Simulation summary

formula  case  theory  remark  result
amorphous In-Ga-Zn oxide (In:Ga:Zn = 3:1:1)  In atom (neighbours O at 2.04, 2.21, 2.21, 2.23 and 2.29 Å; H at 1.90 Å; nearest metal In at 3.02 Å; 1.9 Å from the defect) at an O vacancy holding one H (charge 0; as H on metal; the missing O was bonded to 3 In; nearest metals In at 1.9 Å, In at 2.1 Å, In at 2.5 Å, Zn at 2.6 Å and In at 3.6 Å)  HSE06 on r²SCAN geometries  a learned potential made the glass; this form is never the stable one in HSE06  s-like net spin within the atom's PAW radius 0.006 electrons; p spin population ρ_p inside the atom's PAW sphere 0.008 electrons; n_d↑ − n_d↓ in the atom's PAW sphere 0.004 electrons
InGaZnO4 in the amorphous state  In atom (neighbours O at 2.04, 2.04, 2.12 and 2.13 Å; nearest metal Zn at 3.08 Å; 2.44 Å from the defect) at an O vacancy (charge +1; the missing O was bonded to 2 In, 1 Ga and 1 Zn; nearest metals Zn at 2.2 Å, In at 2.2 Å, In at 2.4 Å, Ga at 2.8 Å and Zn at 3.2 Å)  r²SCAN  a learned potential made the glass; it may ionize in a larger cell; this form is never the stable one in HSE06  s-like net spin within the atom's PAW radius 0.012 electrons; p spin population ρ_p inside the atom's PAW sphere 0.006 electrons; n_d↑ − n_d↓ in the atom's PAW sphere 0.004 electrons
amorphous InGaZnO_x (In/Ga/Zn molar ratio 5/1/6)  O atom (neighbours Zn at 1.92 Å (which has 4 O), In at 2.05 Å (6 O), Zn at 2.11 Å (4 O), In at 2.22 Å (6 O); 2.54 Å from the defect) at interstitial H (charge 0; as H on metal; nearest metals Zn at 1.7 Å, In at 2.3 Å, In at 2.5 Å, In at 3.1 Å and Zn at 3.2 Å)  HSE06 on r²SCAN geometries  a learned potential made the glass; the structure isn't a minimum in HSE06; this form is never the stable one in HSE06  s-like net spin within the atom's PAW radius 0.003 electrons; p spin population ρ_p inside the atom's PAW sphere 0.091 electrons
amorphous Ga-Zn mixed oxide with a molar Ga-to-Zn ratio of 1:1  Zn atom (neighbours O at 1.88, 1.99, 2.04 and 2.13 Å; nearest metal Zn at 2.75 Å; 5.11 Å from the defect) at an O vacancy (charge +1; the missing O was bonded to 2 Ga and 1 Zn; nearest metals Zn at 1.9 Å, Ga at 2.1 Å, Ga at 2.3 Å, Ga at 3.2 Å and Zn at 3.2 Å)  LAK on r²SCAN geometries  a learned potential made the glass; it may ionize in a larger cell; this form is never the stable one in HSE06  s-like net spin within the atom's PAW radius 0.005 electrons; p spin population ρ_p inside the atom's PAW sphere 0.002 electrons; n_d↑ − n_d↓ in the atom's PAW sphere 0.002 electrons
amorphous InGaZnO_x (In/Ga/Zn molar ratio 1/2/1)  O atom (neighbours Zn at 1.96 Å (which has 5 O), In at 2.06 Å (4 O), In at 2.10 Å (6 O); 3.04 Å from the defect) at an O vacancy holding one H (charge 0; as H on metal; the missing O was bonded to 2 In and 1 Ga; nearest metals Zn at 1.7 Å, Ga at 1.9 Å, In at 2.4 Å, In at 2.5 Å and In at 3.8 Å)  r²SCAN  a learned potential made the glass; it may ionize in a larger cell; this form is never the stable one in HSE06  s-like net spin within the atom's PAW radius 0.002 electrons; p spin population ρ_p inside the atom's PAW sphere 0.029 electrons
amorphous InGaZnO_x (In/Ga/Zn molar ratio 1/1/2)  In atom (neighbours O at 2.06, 2.10, 2.12, 2.27, 2.32 and 2.58 Å; nearest metal Zn at 2.97 Å; 3.65 Å from the defect) at interstitial H (charge 0; as H on metal; nearest metals Zn at 1.8 Å, Zn at 1.8 Å, Ga at 2.5 Å, Zn at 2.9 Å and Zn at 3.0 Å)  r²SCAN  a learned potential made the glass; the structure isn't a minimum in HSE06; this form is never the stable one in HSE06  s-like net spin within the atom's PAW radius -0.001 electrons; p spin population ρ_p inside the atom's PAW sphere -0.001 electrons; n_d↑ − n_d↓ in the atom's PAW sphere 0.000 electrons
amorphous Ga-Zn oxide (Ga:Zn = 1:5)  O atom (neighbours Ga at 1.87 Å (which has 3 O), Zn at 2.00 Å (4 O), Zn at 2.04 Å (4 O), Zn at 2.36 Å (4 O); 2.7 Å from the defect) at an O vacancy holding one H (charge 0; as H on metal; the missing O was bonded to 1 Ga and 2 Zn; nearest metals Zn at 1.8 Å, Zn at 2.1 Å, Zn at 2.7 Å, Zn at 2.8 Å and Ga at 2.8 Å)  LAK on r²SCAN geometries  a learned potential made the glass; the structure isn't a minimum in HSE06; this form is never the stable one in HSE06  s-like net spin within the atom's PAW radius 0.010 electrons; p spin population ρ_p inside the atom's PAW sphere 0.120 electrons
amorphous InGaZnO_x (In/Ga/Zn molar ratio 1/3/6)  O atom (neighbours Ga at 1.94 Å (which has 5 O), Zn at 1.95 Å (3 O), Zn at 2.05 Å (5 O), In at 2.23 Å (6 O); 3.09 Å from the defect) at an O vacancy (charge +1; the missing O was bonded to 1 Ga and 3 Zn; nearest metals Zn at 1.8 Å, Zn at 2.1 Å, Zn at 2.3 Å, Ga at 2.7 Å and Zn at 2.9 Å)  HSE06 on r²SCAN geometries  a learned potential made the glass; this form is never the stable one in HSE06  s-like net spin within the atom's PAW radius 0.005 electrons; p spin population ρ_p inside the atom's PAW sphere 0.041 electrons
amorphous InGaZnO_x (In/Ga/Zn molar ratio 1/3/2)  H atom (neighbours Zn at 1.64 Å (which has 3 O), Ga at 1.80 Å (4 O); nearest O at 2.51 and 2.56 Å) at an O vacancy holding one H (charge 0; as H on metal; the missing O was bonded to 1 In, 1 Ga and 2 Zn; nearest metals Ga at 1.6 Å, Zn at 1.9 Å, In at 2.6 Å, Zn at 2.6 Å and Zn at 3.6 Å)  r²SCAN  a learned potential made the glass; it may ionize in a larger cell; this form is never the stable one in HSE06  s-like net spin within the atom's PAW radius 0.002 electrons
amorphous InGaZnO_x (In/Ga/Zn molar ratio 1/1/4)  O atom (neighbours Ga at 1.89 Å (which has 4 O), Zn at 1.99 Å (4 O), Zn at 2.02 Å (4 O), In at 2.34 Å (5 O); 2.91 Å from the defect) at an O vacancy (charge +1; the missing O was bonded to 1 In, 1 Ga and 1 Zn; nearest metals In at 1.9 Å, Zn at 2.2 Å, Ga at 2.8 Å, Zn at 3.1 Å and Zn at 3.3 Å)  LAK on r²SCAN geometries  a learned potential made the glass; it may ionize in a larger cell; this form is never the stable one in HSE06  s-like net spin within the atom's PAW radius 0.011 electrons; p spin population ρ_p inside the atom's PAW sphere 0.038 electrons
amorphous InGaZnO_x (In/Ga/Zn molar ratio 2/1/2)  Ga atom (neighbours O at 1.82, 1.86, 1.94 and 2.20 Å; nearest metal Zn at 2.92 Å; 1.7 Å from the defect) at an O vacancy (charge +1; the missing O was bonded to 1 In and 2 Ga; nearest metals Ga at 1.7 Å, Ga at 1.9 Å, In at 2.6 Å, Ga at 3.1 Å and Zn at 3.4 Å)  LAK on r²SCAN geometries  a learned potential made the glass; this form is never the stable one in HSE06  s-like net spin within the atom's PAW radius 0.043 electrons; p spin population ρ_p inside the atom's PAW sphere 0.059 electrons; n_d↑ − n_d↓ in the atom's PAW sphere 0.010 electrons
amorphous In-Ga mixed oxide with a molar In-to-Ga ratio of 1:1  O atom (neighbours Ga at 1.84 Å (which has 4 O), In at 2.12 Å (5 O), In at 2.20 Å (5 O); 2.53 Å from the defect) at an O vacancy (charge +1; the missing O was bonded to 2 In and 1 Ga; nearest metals In at 1.9 Å, In at 2.0 Å, Ga at 2.3 Å, Ga at 3.6 Å and Ga at 3.6 Å)  HSE06 on r²SCAN geometries  a learned potential made the glass; this form is never the stable one in HSE06  s-like net spin within the atom's PAW radius 0.006 electrons; p spin population ρ_p inside the atom's PAW sphere 0.037 electrons
amorphous InGaZnO_x (In/Ga/Zn molar ratio 2/1/3)  O atom (neighbours Zn at 1.91 Å (which has 4 O), Zn at 1.97 Å (4 O), Zn at 2.01 Å (4 O), Ga at 2.15 Å (5 O); 2.49 Å from the defect) at interstitial H (charge 0; as H on metal; nearest metals Zn at 1.7 Å, In at 2.0 Å, Zn at 2.8 Å, Zn at 2.9 Å and Zn at 3.0 Å)  r²SCAN  a learned potential made the glass; the structure isn't a minimum in HSE06; this form is never the stable one in HSE06  s-like net spin within the atom's PAW radius 0.002 electrons; p spin population ρ_p inside the atom's PAW sphere 0.084 electrons
amorphous Ga-Zn mixed oxide with a molar Ga-to-Zn ratio of 1:2  Zn atom (neighbours O at 2.00, 2.01, 2.01 and 2.02 Å; nearest metal Zn at 3.09 Å; 4.97 Å from the defect) at an O vacancy (charge +1; the missing O was bonded to 1 Ga and 3 Zn; nearest metals Ga at 1.7 Å, Zn at 1.8 Å, Zn at 2.6 Å, Zn at 2.6 Å and Zn at 3.5 Å)  r²SCAN  a learned potential made the glass; this form is never the stable one in HSE06  s-like net spin within the atom's PAW radius 0.003 electrons; p spin population ρ_p inside the atom's PAW sphere 0.003 electrons; n_d↑ − n_d↓ in the atom's PAW sphere 0.002 electrons